DFT results

| formula | case | method | remark | spin-up minus spin-down s-electron count in the atomic PAW sphere [electrons] | p-orbital spin population in the atom's PAW sphere [electrons] | d-projected spin population within the atomic PAW sphere [electrons] |
|---|---|---|---|---|---|---|
| low-density non-crystalline InGaZnO₄ (mass density 5.24 g/cm³) | In atom (neighbours O at 2.08, 2.12, 2.12, 2.16 and 2.28 Å; nearest metal In at 3.15 Å; 4.24 Å from the defect) at an O vacancy (charge +1; the missing O was bonded to 2 Ga and 1 Zn; nearest metals Ga at 1.8 Å, Ga at 1.8 Å, Zn at 2.2 Å, Ga at 3.2 Å and In at 3.4 Å) | LAK on r²SCAN geometries | a learned potential made the glass; this form is never the stable one in HSE06 | 0.003 | 0.003 | 0.001 |